Calculated properties

oxidation of the Si–Sn bond in the SiGeSn cluster model Si(OH)3-SnH3 by H2O2 in aqueous solution, with 3 extra water molecules treated explicitly, 1 mol L⁻¹ etchant, oxidation via a multistep mechanism; ωB97M-V/C-PCM//B3LYP-D4 (remark: this method missed its lab check; the change with temperature is unreliable); common logarithm of the transition-state theory (TST) rate per bond per second in 1 molar etchant at 80 °C -0.5